Computed values

crystal; space group; system; theory; result; measured
trigonal CuGaO2; P3m1, trigonal; -; PBE+D3(BJ); "cell parameter a 3.211 angstrom; unit cell dimension c 15.80 angstrom; ρ_calc 5.837 g cm⁻³; ⟨d_NN⟩ 1.923 angstrom; minimum distance from Cu to its nearest neighbors 1.855 angstrom; longest Cu bond length in the first coordination shell 2.104 angstrom"; CuGaO2 (R-3m): density 6.034 g/cm³ (X-ray)
trigonal In4SeS3; P-3m1, trigonal; +2% (0001) biaxial strain; r2SCAN+D3(BJ); "cell parameter a 3.987 angstrom; unit cell dimension c 32.42 angstrom; ρ_calc 4.721 g cm⁻³; ⟨d_NN⟩ 2.571 angstrom; minimum distance from S to its nearest neighbors 2.549 angstrom; longest S bond length in the first coordination shell 2.549 angstrom"; -